First-principles data

With HSE06 hybrid DFT, we obtain for the S_O defect in c-In₂O₃ (charge +1, spin 1/2, about C1 symmetry, nucleus: O with 4 In at 2.13 to 2.26 Å, 3.12 Å from the atom with the most spin) (remark: this charge is never the stable one) a principal component of A(¹⁷O) with the smallest absolute value of -6.76 MHz, an intermediate-magnitude principal value of the ¹⁷O hyperfine tensor of -7.16 MHz, a ¹⁷O A-tensor eigenvalue of largest magnitude of -30.1 MHz and an A_iso^core(¹⁷O) of 6.38 MHz.

Calculations on the S_O defect in quartz (O₂Si) (P3₂21, no. 154) (charge +1, spin 1/2, about C1 symmetry, nucleus: O with 2 Si at 1.62 Å, 3.11 Å from the atom with the most spin) with HSE06 hybrid DFT yield a principal component of A(¹⁷O) with the smallest absolute value of -5.73 MHz, an intermediate-magnitude principal value of the ¹⁷O hyperfine tensor of -5.76 MHz, a ¹⁷O A-tensor eigenvalue of largest magnitude of -15.9 MHz and an A_iso^core(¹⁷O) of 2.50 MHz.

With HSE06 hybrid DFT, we obtain for La on Hf's site next to interstitial H in monoclinic HfO2 (P21/c) (charge +1, spin 1/2, about C1 symmetry, nucleus: O with 2 Hf at 2.05 to 2.10 Å, 1 O at 2.09 Å and 1 La at 2.34 Å, with the most spin) a principal component of A(¹⁷O) with the smallest absolute value of 21.0 MHz, an intermediate-magnitude principal value of the ¹⁷O hyperfine tensor of 22.5 MHz, a ¹⁷O A-tensor eigenvalue of largest magnitude of -219 MHz and an A_iso^core(¹⁷O) of 68.9 MHz.

With HSE06 hybrid DFT, we obtain for the N_O–Va_O pair in alpha-Al₂O₃ (R3̄c, no. 167) (charge 0, spin 1/2, about C1 symmetry, nucleus: O with 4 Al at 1.86 to 1.99 Å, 1.94 Å from the atom with the most spin, mean of 2 alike) a principal component of A(¹⁷O) with the smallest absolute value of -13.5 MHz, an intermediate-magnitude principal value of the ¹⁷O hyperfine tensor of -13.6 MHz, a ¹⁷O A-tensor eigenvalue of largest magnitude of -26.2 MHz and an A_iso^core(¹⁷O) of 3.06 MHz.

Calculations on the Al_Zn–Oᵢ pair in GaInO₄Zn (P2/m, no. 10) (Ga and Zn ordered in rows, charge 0, spin 1/2, about C1 symmetry, nucleus: O with 2 Ga at 1.83 to 1.88 Å and 2 Zn at 2.05 to 2.25 Å, 2.49 Å from the atom with the most spin) with HSE06 hybrid DFT (remark: this charge is never the stable one) yield a principal component of A(¹⁷O) with the smallest absolute value of -14.4 MHz, an intermediate-magnitude principal value of the ¹⁷O hyperfine tensor of -14.4 MHz, a ¹⁷O A-tensor eigenvalue of largest magnitude of -27.8 MHz and an A_iso^core(¹⁷O) of 3.28 MHz.

Calculations on the C_O defect in hexagonal La₂O₃ (P3̄m1, no. 164) (charge -1, spin 1/2, on the O site with 6 La at a mean 2.73 Å, about D3d symmetry, nucleus: O with 4 La at 2.35 to 2.48 Å, 4.6 Å from the atom with the most spin, mean of 6 alike) with HSE06 hybrid DFT yield a principal component of A(¹⁷O) with the smallest absolute value of 0.07 MHz, an intermediate-magnitude principal value of the ¹⁷O hyperfine tensor of 0.45 MHz, a ¹⁷O A-tensor eigenvalue of largest magnitude of 0.57 MHz and an A_iso^core(¹⁷O) of -0.04 MHz.

With HSE06 hybrid DFT, we obtain for a vacancy of Ga next to a vacancy of O in β-Ga2O3 (C2/m) (charge 0, spin 1/2, on the Ga site with 4 O at a mean 1.84 Å and the O site with 3 Ga at a mean 1.91 Å, about Cs symmetry, nucleus: O with 2 Ga at 1.96 to 1.98 Å, with the most spin) a principal component of A(¹⁷O) with the smallest absolute value of 86.4 MHz, an intermediate-magnitude principal value of the ¹⁷O hyperfine tensor of 88.8 MHz, a ¹⁷O A-tensor eigenvalue of largest magnitude of -319 MHz and an A_iso^core(¹⁷O) of 116 MHz.

With HSE06 hybrid DFT, we obtain for the Va_O defect in zircon (O₄SiZr) (charge -1, spin 1/2, about Cs symmetry, nucleus: O with 1 Si at 1.61 Å and 2 Zr at 2.21 to 2.26 Å, 2.26 Å from the atom with the most spin) a principal component of A(¹⁷O) with the smallest absolute value of 2.04 MHz, an intermediate-magnitude principal value of the ¹⁷O hyperfine tensor of 5.13 MHz, a ¹⁷O A-tensor eigenvalue of largest magnitude of 5.49 MHz and an A_iso^core(¹⁷O) of 0.22 MHz.